With r²SCAN, we obtain for Mg9Al (space group P-6m2) a crystal density of 1.88 g/cm^3, an energy relative to competing phases of 26 meV/atom, an atomisation energy per atom of 1.88 eV atom⁻¹ and a D(EF) of 0.35 per eV per atom.
With r²SCAN, we obtain for the Sr3Sn2O7(001) surface (space group Cmc21) a surface energy per unit area of 0.78 J/m².
Calculations on Ag15CuBe8Ge8O32 (space group I-4) with HSE06 yield a magnetic moment per atom of 0.00 μB/atom.
With r²SCAN, we obtain for interstitial Cu in AlVO4 (space group C2/m) a ΔV on adding one Cu atom of -0.1 Å³ and a change in total cell magnetisation on addition of one copper atom of 1 Bohr magnetons.
With r²SCAN, we obtain for Zr2GaC (space group P63/mmc) an E_f of -0.83 eV atom⁻¹.
With r²SCAN, we obtain for the (10-11) surface of Th2SiC (space group P63/mmc) (remark: perhaps lowered by a distortion) a surface energy per unit area of 0.52 J/m².
With r²SCAN, we obtain for Hf2NbC2N (space group P-3m1) (no spin) an average volume per atom of 11.8 A^3/atom.
Calculations on Rb2Ca8Si3As2 (space group R-3m) with r²SCAN yield a bulk modulus B of 27 GPa.
Calculations on the BaPbTi2O6(001) surface (space group I4mm) with r²SCAN (remark: may be polar) yield a surface energy per unit area of 0.88 J/m².
Calculations on the Ge3Si(11-20) surface (space group P3m1) with r²SCAN yield a surface energy per unit area of 1.12 J/m².
Calculations on the Nb2N3(100) surface (space group Pnma) with LDA yield a surface energy per unit area of 2.17 J/m².
With r²SCAN, we obtain for Ta3Si2B4 (space group Immm) an E_f of -0.59 eV atom⁻¹.
Calculations on the LiBeGaAs2(101) surface (space group P-4m2) with r²SCAN (remark: may be polar) yield a surface energy per unit area of 0.91 J/m².
Calculations on Bi2Si4O11 (space group P2/c) with r²SCAN yield an average volume per atom of 16.0 A^3/atom.
Calculations on KTaTeO6 (space group P41) with HSE06 yield an E_f of -1.99 eV atom⁻¹.
Calculations on Al2ZrO5 (space group Cmcm) with r²SCAN yield a magnetic moment per atom of 0.00 μB/atom.
Calculations on ScAlTiO5 (space group Pnma) with HSE06 yield a magnetic moment per atom of 0.00 μB/atom.
With LDA, we obtain for Zr2W3Re (space group R-3m) an E_f of -0.20 eV atom⁻¹.
With r²SCAN, we obtain for ThSiC2 (space group Cmce) an E_f of -0.21 eV atom⁻¹.
Calculations on PdTe15S7O52(SO4) (space group P1) with r2SCAN+rVV10 yield a crystal density of 4.66 g/cm^3, an energy relative to competing phases of 15 meV/atom and an atomisation energy per atom of 4.03 eV atom⁻¹.
Calculations on B2F4 (space group P21/c) with r²SCAN yield a r2SCAN high-frequency relative permittivity of 1.92.
With r2SCAN+rVV10, we obtain for MgGeO3 (space group R3c) a conduction-band density of states effective mass of 0.39 m_e, a valence-band DOS effective mass of 7.14 m_e, a smallest vertical gap to the next band up among states near the conduction band edge of 4.87 eV, a m*e along the lightest axis of 0.35 m_e, a maximum directional electron effective mass of 0.43 m_e and a magnitude of the exchange splitting of the conduction band edge of 0.00 eV.
Calculations on LuNi (space group Pnma) with r²SCAN yield a spin polarization of the current (negative for minority spin) of 0.00 %, an ωp,min over all directions of 3.05 eV, a largest principal value of the plasma frequency tensor of 4.46 eV, a ρλ product of 14.2 10⁻¹⁶ Ω m², a ρ0λ along the optimal transport axis of 11.1 10⁻¹⁶ Ω m² and a ρλ figure of merit along the least favorable axis of 24.0 10⁻¹⁶ Ω m².
Calculations on Pd9Au2Hg2InSb2 (space group Amm2) with r²SCAN yield a shear modulus of elasticity of 34 GPa and a tensile modulus of 95 GPa.